{"formula": "gas-phase dissociation InCl(NEtMe) → InCl + NEtMe", "xc": "r2SCAN-D4//ωB97X-D3(BJ)", "remark": "not checked against measurements", "bond dissociation energy at 0 K [eV]": 0.55}
{"formula": "the reaction Al(CH3)3Cl* + WOCl3* → Al(CH3)2Cl* + WO(CH3)Cl3* on W(110)", "xc": "harmonic transition-state theory on optB88-vdW//rev-vdW-DF2", "remark": "the same calculation in rev-vdW-DF2 missed its lab check on barriers; a bond is so stretched that an adsorbate may be little more than its pieces; the barrier may be far too high, as the path may not begin at the reactant's lowest pose; only an estimate, as no saddle converged; further bonds break past the saddle", "log10 of the forward rate constant in s⁻¹ (200 °C, per site at unit coverages)": -17.5, "log10 of the forward rate constant in s⁻¹ (300 °C, per site at unit coverages)": -11.9, "log10 of the forward rate constant in s⁻¹ (400 °C, per site at unit coverages)": -8.0}
{"formula": "gaseous NbMe3", "case": "name: trimethylniobium", "xc": "r2SCAN-D4//ωB97X-D3(BJ)", "remark": "the singlet is spin-contaminated, so the true gap may differ much", "electronic energy of the singlet relative to the triplet [eV]": 0.15}
{"formula": "CH3C(CH2)N adsorbed on Si-terminated NiSi2(111)", "xc": "rev-vdW-DF2", "net Bader charge on the adsorbate [e]": -1.29, "work function change on adsorption (one adsorbate per 1.15 nm²) [eV]": -0.74, "highest harmonic wavenumber of the adsorbate [cm-1]": 3044}
{"formula": "gaseous Ir(allyl)(CO)", "case": "name: (allyl)(carbonyl)iridium", "xc": "binary-encounter-Bethe (BEB) theory on Hartree-Fock orbitals with an ωB97M-V threshold", "remark": "not checked against measurements; Hartree-Fock's electronic state may differ from DFT's", "total electron-impact ionization cross section at 50 eV [Å²]": 15.9, "total electron-impact ionization cross section at 70 eV [Å²]": 16.8, "total electron-impact ionization cross section at 100 eV [Å²]": 16.4, "total electron-impact ionization cross section at 200 eV [Å²]": 13.3, "total electron-impact ionization cross section at 500 eV [Å²]": 7.90, "total electron-impact ionization cross section at 1000 eV [Å²]": 4.82}
{"formula": "clean germanium (001) 2×1 surface under an equibiaxial in-plane strain of −3.0%", "case": "reaction BH3(g) → BH2* + H* (dissociative adsorption) at the two atoms of one dimer (bare Ge and bare Ge), 2.41 nm² simulation cell", "xc": "transition-state theory on rev-vdW-DF2//r2SCAN+rVV10", "remark": "r2SCAN+rVV10 missed its lab check on barriers", "log10 of the rate constant of crossing the barrier in s⁻¹ (from the adsorbed state, 300 °C)": 11.6, "log10 of the rate constant of crossing the barrier in s⁻¹ (from the adsorbed state, 400 °C)": 11.8, "log10 of the rate constant of crossing the barrier in s⁻¹ (from the adsorbed state, 500 °C)": 12.0}
{"formula": "gas-phase reaction RuCp(dmpd) + NH3 → RuCp(NH2) + Hdmpd", "case": "dmpd: 2,4-dimethylpentadienyl", "xc": "ωB97M(2)//PBE0-D3(BJ)", "remark": "not checked against measurements; the saddle lies below the separated products; the barrier from the reactants' complex may be much higher", "activation enthalpy at 298 K (one step, from separated reactants) [kJ/mol]": 106.1}
{"formula": "a-InGaZnO4", "case": "Zn atom (with a share of the trapped electrons; neighbours O at 2.02, 2.04 and 2.08 Å; nearest metal In at 2.63 Å; 2.39 Å from the defect) at interstitial H (charge -1; as a hydroxyl; nearest metals Ga at 2.2 Å, Zn at 2.4 Å, Ga at 2.4 Å, In at 2.9 Å and Ga at 3.0 Å)", "xc": "LAK ΔSCF on r2SCAN geometries", "remark": "not checked against measurements; a learned potential made the glass; metals trap two of the electrons, and in HSE06 such forms are almost never as stable as charge +1; includes a lasting rearrangement of the glass; without the cell's charged background, about 0.2 eV higher per unit of positive charge", "core-level Zn 2p binding-energy shift (relative to its element's mean in the defect-free film) [eV]": 0.25}